DFT results

LiMn2AsO6 (R3), element: Li; r2SCAN+U; calculated band gap after complete Li removal: 1.45 eV